Computed values

DFT (r2SCAN) gives C on O's site with added H near the interface of amorphous SiO2 on amorphous InGaZnO4 (1.2 Å into the amorphous SiO2 from interface 1) (remark: one site in one model; one charge is only metastable; the passivant doesn't stay bonded at the defect; the defect moves or rebonds away from this site; includes a wider rearrangement of the stack; an unsure charge correction; the same calculation in HSE06 missed its lab check) a Fermi level above the amorphous InGaZnO4 VBM at which charge states +5 and +4 have equal formation energy of 1.73 eV.
HISS gives V_O + S near the interface of a-HfO2 on a-InGaZnO4 (5.7 Å deep in a-HfO2, measured from interface 1) (remark: one site in one model; one charge is only metastable; the passivant doesn't stay bonded at the defect; includes a wider rearrangement of the stack; an unsure charge correction; its depth differs with its charge; the same calculation in HSE06 missed its lab check) a Fermi level above the amorphous InGaZnO4 VBM at which charge states +6 and +5 have equal formation energy of 4.67 eV.
TASK predicts that a single oxygen vacancy with an added NH unit near the amorphous Al2O3/amorphous InGaZnO4 heterointerface (6.4 Å deep in a-InGaZnO4, measured from interface 1) (remark: one site in one model; a metastable level in HSE06; the passivant doesn't stay bonded at the defect; includes a wider rearrangement of the stack; an unsure charge correction; its depth differs with its charge; the same calculation in HSE06 missed its lab check) has a Fermi level above the amorphous InGaZnO4 VBM at which charge states +3 and +2 have equal formation energy of 1.46 eV.